First-principles data

Calculations on Cu6Gd2P5 [I4/mmm, tetragonal] with DFT (r2SCAN) yield a density of 7.09 g/cm³, an energy above competing phases of 62 meV/atom, a cohesive energy of 4.31 eV/atom and a states at Fermi level of 0.33 per eV per atom.
With the RPA on formation and cohesion (on PBEsol's orbitals), we obtain for NbTcB [P-62m] a formation energy by the RPA of -0.62 eV per atom.
Calculations on MoCrCl6 [R3, rhombohedral] with r2SCAN+U yield a calculated band gap of 2.34 eV.
Calculations on Li4AlCr3O8 [P2/m] with r2SCAN+U yield an energy of formation of -2.57 eV/atom.
With DFT (r2SCAN), we obtain for Sr2Pd2Al [Fdd2] a bulk modulus of 54 GPa.
Calculations on BeP2O5F2 [Pbcm, orthorhombic] with r2SCAN+rVV10 yield a net moment of 0.00 μB/atom.
Calculations on Tl2PtSe2 [Cmmm] with r2SCAN+rVV10 yield a volume of 26.0 Å³/atom.
Calculations on CsPbBr2Cl [Pnma] with r2SCAN+rVV10 yield an energy of formation of -1.59 eV/atom.
With r2SCAN+rVV10, we obtain for MgCl2O8 [I-4m2, tetragonal] a net moment of 0.00 μB/atom.
With DFT (r2SCAN), we obtain for Co9U5B4 [P6/mmm, hexagonal] a volume of 12.8 Å³/atom.
With r2SCAN+rVV10, we obtain for Cs2KAs [F-43m] an energy of formation of -0.46 eV/atom.
Calculations on ZnCaN [P4/nmm, tetragonal] with DFT (r2SCAN) yield a calculated band gap of 0.00 eV.